DFT results

1. Ag4Si2TeSe5 (space group Cm): DFT-r2SCAN formation energy per atom -0.27 eV atom⁻¹
2. ZrTaSi (space group P-62m): DFT (LDA) formation energy per atom -0.69 eV atom⁻¹